Within r²SCAN-D4/SMD//B3LYP-D4, the cleavage of the Si–O bond by aqueous H2F3⁻ in the SiF3-OSi(OH)3 cluster model of SiO2 (3 extra explicit H2O, [etchant] = 1 M, associative pathway) (remark: this method missed its lab check; in ωB97M-V/SMD it lies below a neighboring minimum, so is no barrier from that side) is found to have a Gibbs free energy of TS3 (H transfer) relative to the separated reactants at 25 °C of -43.7 kJ mol⁻¹.

Within r²SCAN+rVV10, a C atom (bonded to 2 H and 2 C; one of 2 alike) of intact adsorbed tricarbonyl(1,3-cyclohexadiene)ruthenium on bare Ru(0001) slab (at a coverage of 0.99/nm²) (remark: at best metastable, as a reacted form is lower) is found to have a shortest C–H bond length of 1.09 Å, a distance from C to its farthest bonded H neighbor of 1.10 Å, a shortest C–C bond length of 1.51 Å, a largest bonded C–C distance of 1.53 Å and a height above the topmost non-hydrogen atom of the adsorbate-free surface of 4.8 Å.

Within r²SCAN+rVV10 with HSE06 band edges, an interstitial ruthenium atom in alpha-GeTe (remark: a lower state may be missing; a charge may not be stable; this method missed its lab check on levels) is found to have a 0–0 transition energy for hole capture starting from charge state -1 of 0.39 eV, a Franck-Condon shift dFC for capture of a hole by a center of charge -1 of 0.14 eV, a ⟨ħω⟩ (h⁺ capture, initial q = -1) of 12 meV, a lower-bound Huang-Rhys factor for capture of a hole by the defect with charge -1 of 11.4, a classical hole capture barrier from the configuration coordinate diagram (initial charge -1) of 0.12 eV and an emission FWHM at 300 K for hole capture in charge state -1 of 0.20 eV.

The band of the antisymmetric stretch of H bonded to two Si (one mode per cell) at the reacting site after the step SiH2Cl* → SiH* + HCl(g) (at two bonded surface atoms (Si-SiH2Cl and Si-H)) on otherwise H-saturated Si(110) surface (1.3 nm² surface cell) was studied in GGA-PBEsol (remark: not checked against measurements; the product may have lower forms), where its absolute IR intensity A per cell (E-field perpendicular to the surface) equals 45 km/mol.

Chemical (antisite) disorder in intermetallic Al3Zr (I4/mmm) (Al3Zr-type structure, Bragg-Williams order parameter 0.49, 1 for perfect order and 0 for a random alloy, static atoms, direction-averaged) was studied in LDA + Kubo-Greenwood on PBEsol geometries (remark: not checked against measurements; a cell changed shape, which a film might not allow), where its electrical resistivity in the T → 0 limit equals 128 μΩ·cm.

the gas-phase dissociation Mo(NtBu)2(NH2)2⁻ → Mo(NtBu)2(NH2) + NH2⁻ was studied in ωB97M-V//ωB97X-D3(BJ) (remark: not checked against measurements), where its D(0 K) equals 3.33 eV.

a free-standing (110) film of 6 cation layers cut from tetragonal (P42/nmc) HfO2 (indexed on a 3.6 × 3.6 × 5.2 Å cell, with 1 NH3 taken up on each face per 26 Å² cell) was studied in PBEsol on r²SCAN+rVV10 geometries (remark: not checked against measurements; the film left that phase as it relaxed, and what it became depends on the search; the bare film was held to its symmetry), where its integral adsorption energy per NH3, starting from the uncovered film (negative for exothermic uptake) equals -2.597 eV.

The reaction Mo(C6H6)2 → C12H11Mo* + H* (by C-H scission) at a full inhibitor layer of aniline (bound by aniline → C6H6N* + ½ H2; 2.0 per nm²) on W(110) (clean surface) (1.48 nm² slab cell, gas phase at 10 Pa) was studied in transition-state theory on r²SCAN+rVV10 (remark: not checked against measurements; a spectator ligand has slipped on or left its metal; a structure isn't fully relaxed; an unconfirmed saddle; other bonds change too; with estimated vibrations), where its log10 γ (γ = reaction probability per collision) at 250 °C equals -5.5.